| formula | case | functional | remark | result |
|---|---|---|---|---|
| aqueous conversion of [Hf(C6H6O7)(H2O)5]²⁺ (dodecahedral, singlet, ligand bound by 1 alcohol OH and 2 carboxyl O, protonated at carboxyl O and coordinated alcohol O) to [Hf(C6H6O7)(H2O)5]²⁺ (square antiprismatic, singlet, ligand bound by 1 alcohol O and 2 carboxyl O, protonated at carboxyl O ×2) | ligand, in any protonation state: citrate | r2SCAN-D4/SMD//B3LYP-D4 with no outer waters | not checked against measurements | Gibbs energy change under standard-state conditions at 25 °C -5.7 kJ mol⁻¹ |
| Si(110), with one H on each top Si atom | F atom (bonded to Si of the surface; one of 2 alike) of reacted XeF2 (split into Xe (with no bond to the surface) and 2 × F (on Si)), coverage 0.80 per nm² | r2SCAN ΔSCF on r2SCAN+rVV10 geometries | not checked against measurements; other products may be lower | F 1s core-level shift with respect to Xe-bound F in gaseous XeF₂ -1.28 eV; F 1s initial-state shift vs. Xe-bound F in XeF₂(g) -0.01 eV; final-state effect on the F 1s core-electron binding energy shift from F bonded to Xe in gaseous XeF₂ -1.27 eV |
| gas-phase dissociative ionization e⁻ + SiMe2(NHMe) → SiMe(NHMe)⁺ + CH3 + 2 e⁻ | - | B2GP-PLYP-D3(BJ)//ωB97X-D3(BJ) | not checked against measurements | thermochemical threshold Eth(0 K) 9.63 eV |
| near-interface H interstitial in SiO₂/Si(110) | bonded to 2 Si (charge +1) or 1 Si (charge -1), 7.5 Å into Si from interface 2 | HSE06 | one site in one model; a metastable level; this method missed its lab check | (0/-1) charge transition level above the VBM of amorphous SiO₂ 4.19 eV; EC − Et (0/-1, a-SiO₂) 3.29 eV |
| O vacancy occupied by two H in amorphous In-Zn oxide with In:Zn = 1:3 | site mean | HSE06 (relaxed in HSE06) + transition-state theory with r2SCAN prefactors | a learned potential made the glass; not checked against measurements; in r2SCAN it would probably ionise first at some sites; a larger cell would probably lower r2SCAN's barrier at some sites | common logarithm of the lowest-barrier rate per second for one of two metal-bound H moving to form a hydroxyl, the other H staying on metal, q = 0, 100 °C -2.9; common logarithm of the lowest-barrier rate per second for one of two metal-bound H moving to form a hydroxyl, the other H staying on metal, q = 0, 250 °C 1.6; common logarithm of the lowest-barrier rate per second for one of two metal-bound H moving to form a hydroxyl, the other H staying on metal, q = 0, 400 °C 4.2 |
| amorphous In-Ga-Zn oxide (In:Ga:Zn = 1:4:1) | Ga atom (bonded to 5 O; 2.60 Å from the defect) at interstitial H (charge +1; as a hydroxyl; nearest metals Ga at 2.4 Å, Ga at 2.5 Å, Ga at 2.6 Å, Ga at 2.6 Å and In at 2.7 Å) | r2SCAN | such values missed their lab check; a learned potential made the glass | C_Q (e²qQ/h) of ⁷¹Ga 7.5 MHz; quadrupole asymmetry parameter η 0.41 |
| transition structure for gas-phase silyl-group transfer between Pt(CH₂CHCH₂)₂ and SiH₄ to form Pt(CH₂CHCH₂)(SiH₃) and CH₃CHCH₂ | on the S = 0 spin surface | ωB97X-D3(BJ) | - | imaginary-mode wavenumber (magnitude) 784 cm⁻¹; Pt···H separation in the additional bonding contact between the reactants 1.58 angstrom; Mayer bond order (MBO) of the additional Pt–H bond linking the reactants 0.53; C···Si separation in the additional bonding contact between the reactants 3.02 angstrom; Mayer bond order (MBO) of the additional C–Si bond linking the reactants 0.15; Hirshfeld charge of the first reactant fragment 0.13 e |
| (101) surface of α-cristobalite SiO₂ with a single-silanol density of 4.9 nm⁻² | C atom (in a molecule with no bond to the surface; bonded to 3 H and C) of intact adsorbed butanal, θ = 0.61 nm⁻² | r2SCAN on r2SCAN+rVV10 geometries | at best metastable, as a reacted form is lower | ground-state Bader charge of C 0.00 e; Bader charge on C in the core-hole state, including the charge of the hole -1.10 e; Bader electrons gained by the adsorbate upon core-hole creation (overestimates the charge transfer) 0.05 |